First-principles data

At the RPBE//rev-vdW-DF2 level, CHCHCHCHCC* → CHCCHCHCC* + H* on Mo(110) shows an activation barrier from the adsorbed reactant of 0.28 eV.
At the optB88-vdW//rev-vdW-DF2 level, the reaction Zn(C2H5)(acac)* → Zn(C2H5)* + acac* on Ru(0001) (acac: acetylacetonate) (remark: the same calculation in rev-vdW-DF2 missed its lab check) shows an activation barrier from the adsorbed reactant of 0.09 eV and an energy of the transition state relative to the gas-phase reactant of -2.38 eV.